Simulation summary

[r²SCAN] Hf6 Ir5 Rh1 (C2/m): imaginary part of the dielectric constant due to interband transitions at 3 eV = 15, imaginary part of the dielectric constant due to interband transitions at 5 eV = 15
[r²SCAN] Mo1 Ru2 V3 (P4/mmm): imaginary part of the dielectric constant due to interband transitions at 3 eV = 34, imaginary part of the dielectric constant due to interband transitions at 5 eV = 13
[r²SCAN] W2Cr (I4/mmm): imaginary part of the dielectric constant due to interband transitions at 0.5 eV = 43, imaginary part of the dielectric constant due to interband transitions at 0.75 eV = 31, imaginary part of the dielectric constant due to interband transitions at 1 eV = 23, imaginary part of the dielectric constant due to interband transitions at 1.25 eV = 25, imaginary part of the dielectric constant due to interband transitions at 1.5 eV = 32, imaginary part of the dielectric constant due to interband transitions at 2 eV = 28
[r²SCAN] FeBe5 (F-43m): imaginary part of the dielectric constant due to interband transitions at 0.5 eV = 67, imaginary part of the dielectric constant due to interband transitions at 0.75 eV = 54, imaginary part of the dielectric constant due to interband transitions at 1 eV = 41, imaginary part of the dielectric constant due to interband transitions at 1.25 eV = 28, imaginary part of the dielectric constant due to interband transitions at 1.5 eV = 23, imaginary part of the dielectric constant due to interband transitions at 2 eV = 16
[r²SCAN] Ca3Mg4Pt4 (Immm): imaginary part of the dielectric constant due to interband transitions at 0.5 eV = 88, imaginary part of the dielectric constant due to interband transitions at 0.75 eV = 37, imaginary part of the dielectric constant due to interband transitions at 1 eV = 30, imaginary part of the dielectric constant due to interband transitions at 1.25 eV = 29, imaginary part of the dielectric constant due to interband transitions at 1.5 eV = 24, imaginary part of the dielectric constant due to interband transitions at 2 eV = 14
[r²SCAN] Ag3 Mg2 Y3 (Immm): imaginary part of the dielectric constant due to interband transitions at 0.5 eV = 83, imaginary part of the dielectric constant due to interband transitions at 0.75 eV = 44, imaginary part of the dielectric constant due to interband transitions at 1 eV = 25, imaginary part of the dielectric constant due to interband transitions at 1.25 eV = 20, imaginary part of the dielectric constant due to interband transitions at 1.5 eV = 17, imaginary part of the dielectric constant due to interband transitions at 2 eV = 13
[r²SCAN] Pd2 Sn3 Sr3 (Cmcm): imaginary part of the dielectric constant due to interband transitions at 3 eV = 6.7, imaginary part of the dielectric constant due to interband transitions at 5 eV = 5.3
[r²SCAN] Pd1 Sc1 Sr1 (P4/nmm): imaginary part of the dielectric constant due to interband transitions at 0.5 eV = 40, imaginary part of the dielectric constant due to interband transitions at 0.75 eV = 24, imaginary part of the dielectric constant due to interband transitions at 1 eV = 19, imaginary part of the dielectric constant due to interband transitions at 1.25 eV = 22, imaginary part of the dielectric constant due to interband transitions at 1.5 eV = 25, imaginary part of the dielectric constant due to interband transitions at 2 eV = 12
[r²SCAN] Au2 Ge3 La2 (Cmcm): imaginary part of the dielectric constant due to interband transitions at 3 eV = 16, imaginary part of the dielectric constant due to interband transitions at 5 eV = 8.6
[r²SCAN] YbCuGe (P63/mmc): imaginary part of the dielectric constant due to interband transitions at 3 eV = 3.6, imaginary part of the dielectric constant due to interband transitions at 5 eV = 8.8
[r²SCAN] In2 Mg6 N1 (Fm-3m): imaginary part of the dielectric constant due to interband transitions at 3 eV = 12, imaginary part of the dielectric constant due to interband transitions at 5 eV = 2.8
[r²SCAN] CaPt6B3 (Cm): imaginary part of the dielectric constant due to interband transitions at 3 eV = 13, imaginary part of the dielectric constant due to interband transitions at 5 eV = 8.2
[r²SCAN] Ca2 Cu5 Zn12 (R-3m): imaginary part of the dielectric constant due to interband transitions at 0.5 eV = 161, imaginary part of the dielectric constant due to interband transitions at 0.75 eV = 97, imaginary part of the dielectric constant due to interband transitions at 1 eV = 63, imaginary part of the dielectric constant due to interband transitions at 1.25 eV = 38, imaginary part of the dielectric constant due to interband transitions at 1.5 eV = 24, imaginary part of the dielectric constant due to interband transitions at 2 eV = 11
[r2SCAN+rVV10] Ag2 Ga1 Se4 Te1 (P1): imaginary part of the dielectric constant due to interband transitions at 3 eV = 11, imaginary part of the dielectric constant due to interband transitions at 5 eV = 6.5
[r²SCAN] Ga1 Ir1 La2 Ni1 (P4/nmm): imaginary part of the dielectric constant due to interband transitions at 0.5 eV = 46, imaginary part of the dielectric constant due to interband transitions at 0.75 eV = 32, imaginary part of the dielectric constant due to interband transitions at 1 eV = 22, imaginary part of the dielectric constant due to interband transitions at 1.25 eV = 22, imaginary part of the dielectric constant due to interband transitions at 1.5 eV = 25, imaginary part of the dielectric constant due to interband transitions at 2 eV = 19
[r²SCAN] Al1 Ru3 Y2 (R-3m): imaginary part of the dielectric constant due to interband transitions at 0.5 eV = 73, imaginary part of the dielectric constant due to interband transitions at 0.75 eV = 66, imaginary part of the dielectric constant due to interband transitions at 1 eV = 48, imaginary part of the dielectric constant due to interband transitions at 1.25 eV = 41, imaginary part of the dielectric constant due to interband transitions at 1.5 eV = 31, imaginary part of the dielectric constant due to interband transitions at 2 eV = 22
[r²SCAN] Ir5 Y6 (Immm): imaginary part of the dielectric constant due to interband transitions at 3 eV = 9.9, imaginary part of the dielectric constant due to interband transitions at 5 eV = 11
[r²SCAN] Co1 Ge3 Pr1 (I4mm): imaginary part of the dielectric constant due to interband transitions at 3 eV = 16, imaginary part of the dielectric constant due to interband transitions at 5 eV = 11
[r2SCAN+rVV10] Ca1 N1 Sr1 (P21/m): imaginary part of the dielectric constant due to interband transitions at 3 eV = 5.1, imaginary part of the dielectric constant due to interband transitions at 5 eV = 3.2
[r²SCAN] Mo1 Ta3 W2 (Cmmm): imaginary part of the dielectric constant due to interband transitions at 3 eV = 18, imaginary part of the dielectric constant due to interband transitions at 5 eV = 21
[r²SCAN] Mn1 Pt1 Si1 (P-6m2): imaginary part of the dielectric constant due to interband transitions at 0.5 eV = 14, imaginary part of the dielectric constant due to interband transitions at 0.75 eV = 19, imaginary part of the dielectric constant due to interband transitions at 1 eV = 17, imaginary part of the dielectric constant due to interband transitions at 1.25 eV = 12, imaginary part of the dielectric constant due to interband transitions at 1.5 eV = 13, imaginary part of the dielectric constant due to interband transitions at 2 eV = 18
[r²SCAN] In2 Nb1 Ti3 (P4/mmm): imaginary part of the dielectric constant due to interband transitions at 3 eV = 16, imaginary part of the dielectric constant due to interband transitions at 5 eV = 11
[r²SCAN] Ag2 Al3 Y2 (C2/m): imaginary part of the dielectric constant due to interband transitions at 3 eV = 12, imaginary part of the dielectric constant due to interband transitions at 5 eV = 7.0
[r²SCAN] Pt6 Rh1 Ru2 (C2/m): imaginary part of the dielectric constant due to interband transitions at 0.5 eV = 233, imaginary part of the dielectric constant due to interband transitions at 0.75 eV = 141, imaginary part of the dielectric constant due to interband transitions at 1 eV = 89, imaginary part of the dielectric constant due to interband transitions at 1.25 eV = 58, imaginary part of the dielectric constant due to interband transitions at 1.5 eV = 41, imaginary part of the dielectric constant due to interband transitions at 2 eV = 25
[r²SCAN] Al1 Mg1 N2 Ti4 (P-6m2): imaginary part of the dielectric constant due to interband transitions at 3 eV = 12, imaginary part of the dielectric constant due to interband transitions at 5 eV = 11
[r²SCAN] Ge1 O1 Ti3 (Cmcm): imaginary part of the dielectric constant due to interband transitions at 0.5 eV = 65, imaginary part of the dielectric constant due to interband transitions at 0.75 eV = 46, imaginary part of the dielectric constant due to interband transitions at 1 eV = 36, imaginary part of the dielectric constant due to interband transitions at 1.25 eV = 31, imaginary part of the dielectric constant due to interband transitions at 1.5 eV = 26, imaginary part of the dielectric constant due to interband transitions at 2 eV = 20
[r²SCAN] Mg3 Pd2 Pt1 Sc3 (P-62m): imaginary part of the dielectric constant due to interband transitions at 0.5 eV = 101, imaginary part of the dielectric constant due to interband transitions at 0.75 eV = 56, imaginary part of the dielectric constant due to interband transitions at 1 eV = 34, imaginary part of the dielectric constant due to interband transitions at 1.25 eV = 25, imaginary part of the dielectric constant due to interband transitions at 1.5 eV = 23, imaginary part of the dielectric constant due to interband transitions at 2 eV = 13
[r²SCAN] Ag2 Ba1 Li4 (P42/mnm): imaginary part of the dielectric constant due to interband transitions at 0.5 eV = 82, imaginary part of the dielectric constant due to interband transitions at 0.75 eV = 52, imaginary part of the dielectric constant due to interband transitions at 1 eV = 29, imaginary part of the dielectric constant due to interband transitions at 1.25 eV = 17, imaginary part of the dielectric constant due to interband transitions at 1.5 eV = 12, imaginary part of the dielectric constant due to interband transitions at 2 eV = 4.8
[r²SCAN] Hf1 Ir1 Pt1 (Cmcm): imaginary part of the dielectric constant due to interband transitions at 0.5 eV = 52, imaginary part of the dielectric constant due to interband transitions at 0.75 eV = 29, imaginary part of the dielectric constant due to interband transitions at 1 eV = 21, imaginary part of the dielectric constant due to interband transitions at 1.25 eV = 25, imaginary part of the dielectric constant due to interband transitions at 1.5 eV = 28, imaginary part of the dielectric constant due to interband transitions at 2 eV = 26
[r2SCAN+rVV10] Ag4 Sb1 Se4 (C2/m): imaginary part of the dielectric constant due to interband transitions at 0.5 eV = 11, imaginary part of the dielectric constant due to interband transitions at 0.75 eV = 11, imaginary part of the dielectric constant due to interband transitions at 1 eV = 8.0, imaginary part of the dielectric constant due to interband transitions at 1.25 eV = 6.7, imaginary part of the dielectric constant due to interband transitions at 1.5 eV = 7.8, imaginary part of the dielectric constant due to interband transitions at 2 eV = 9.6
[r²SCAN] Au7Zn3 (C2/m): imaginary part of the dielectric constant due to interband transitions at 0.5 eV = 98, imaginary part of the dielectric constant due to interband transitions at 0.75 eV = 46, imaginary part of the dielectric constant due to interband transitions at 1 eV = 24, imaginary part of the dielectric constant due to interband transitions at 1.25 eV = 13, imaginary part of the dielectric constant due to interband transitions at 1.5 eV = 8.1, imaginary part of the dielectric constant due to interband transitions at 2 eV = 7.1
[r²SCAN] La2 Ni3 Zn1 (Fmmm): imaginary part of the dielectric constant due to interband transitions at 3 eV = 14, imaginary part of the dielectric constant due to interband transitions at 5 eV = 4.4